DFT results

Crystal & Symmetry & Case & Theory & Remark & Result \\
\hline
amorphous indium gallium zinc oxide (In:Ga:Zn = 1:3:2 in atomic ratio) with interstitial fluorine & - & fluoride site in the -1 state, F–cation distances 1.91 Å (Ga) and 2.16 Å (Zn), E$_F$ at the CB edge, ref. ½F$_2$ & DD-PBE0 & a learned potential made the glass; not checked against measurements; one site in one model & E$_{form}$, charge state -1 -4.08 eV \\
180° domain wall on (100) in tetragonal BaTiO$_3$ containing a Ba vacancy & - & film lattice parameters a and b pinned to SrTiO$_3$, defect charge -2, on site (0, 0, 0) of the non-polar prototype cell, one defect in every 65 Å² of wall plane, wall held planar throughout its motion & LDA on r²SCAN+rVV10 geometries & not checked against measurements; uncorrected for its images' field, which can attract the wall; may not be converged with the cell's length & activation energy for the domain wall to step through the defect (easier direction) 0.418 eV; activation energy for the domain wall to step through the defect (harder direction) 0.439 eV; overall energy barrier for the domain wall to pass the defect, easier direction 0.439 eV; overall energy barrier for the domain wall to pass the defect, harder direction 0.439 eV \\
Al-for-Hf substitution in a monoclinic HfO$_2$(010) stack with W(110) electrodes on both sides & - & distance to the outermost electrode plane 10.5 Å, interface 1, in HfO$_2$ (monoclinic), coordination 7 O, sheet density 9.4×10¹³ cm⁻² & r²SCAN & one site in one model & charge state at the electrode Fermi level -1 e; ΔN$_{Bader}$ of the electrode due to the defect (positive for electrons gained) -0.24; Bader partial charge of Al 2.60 e; length of the shortest bond formed by the Al atom, with O 1.85 Å \\
gas-phase DEA reaction GaCl$_3$(AsH$_3$) + e⁻ → GaCl$_2$(AsH$_3$) + Cl⁻ & - & - & ωB97M-V//ωB97X-D3(BJ) & not checked against measurements & thermochemical threshold at 0 K 0.71 eV \\
polar orthorhombic (Pca21) ZrO2 with Sr on 3.12% of the cation sites and compensating vacancies on 1.56% of the O sites & - & (001) film at -1% biaxial strain, one quasi-random Zr31SrO63 cell & r²SCAN+rVV10 & - & average Bader charge of Sr 1.59 e; average Bader charge of Zr 2.68 e; average Bader charge of O -1.35 e \\
wurtzite GaN & P63mc & interstitial Pt, in its lowest form at each charge & HSE & not checked against measurements & E(+/0) - E$_{VBM}$ 1.18 eV; pressure coefficient of ε(+1/0) − E$_V$ -2 meV/GPa; linear pressure coefficient of E$_{CBM}$ − ε(+1/0) 40 meV/GPa \\
CoSi2 & Fm-3m & Ti on Co's site & optB86b-vdW on r²SCAN geometries & not checked against measurements & E$_{sol}$(Ti), μ_Ti = E$_{bulk}$(Ti), μ_Co = E$_{bulk}$(Co) 2.18 eV \\
gas-phase dissociation InMeI2⁺ → InI2⁺ + CH3 & - & - & ωB97M-V//ωB97X-D3(BJ) & not checked against measurements & dissociation energy at 0 K 1.10 eV \\
clean Mo(110) & - & reaction HfCl4 → HfCl4* (between the inhibitors) at a full inhibitor layer of (dimethylamino)trimethylsilane (bound by SiMe3(NMe2) → SiC5H14N* + ½ H2; 2.0 per nm²), 1.54 nm² supercell, gas pressure 10 Pa & transition-state theory on rev-vdW-DF2//r²SCAN+rVV10 & not checked against measurements; from a constrained structure, not a true saddle; the inhibitors move aside, over an unknown barrier; the top may be a constrained point on the way into the layer; with estimated vibrations & log10 of the net rate per site in s⁻¹ at 150 °C, ignoring competing reactions -0.7; log10 of the net rate per site in s⁻¹ at 250 °C, ignoring competing reactions -0.8; log10 of the net rate per site in s⁻¹ at 350 °C, ignoring competing reactions -2.2 \\
intermetallic La$_2$MgCu$_2$ & P4/mbm & geometry optimized at the r²SCAN level & LAK & - & average Fermi velocity 3.62 ×10⁵ m/s \\
TaNI$_3$(a) + H(a) → TaNI$_2$(a) + HI(a) on an ε-TaN(10-11) slab terminated by N atoms & - & - & RPBE//rev-vdW-DF2 & this method puts whole depositions too far uphill & reaction energy at infinite separation of the adsorbed species 1.54 eV \\
hydroxylated (101) face of α-cristobalite (SiO$_2$) bearing 4.9 Q³ silanols per nm² & - & etch step (*O)2Si(OH)2 + HF(g) → (*O)SiF(OH)2 + *OH (HF breaking the Si-O back bond; once the site has reacted with 1 H2O), cell area 1.63 nm² & HSE06-D3(BJ)//r²SCAN+rVV10 with a CCSD(T) cluster correction & r2SCAN+rVV10 missed its lab check on barriers & activation energy from the adsorbed state 1.52 eV; transition-state energy minus the sum of the isolated reactant energies 0.94 eV; backward activation energy E$_a$,b 1.29 eV \\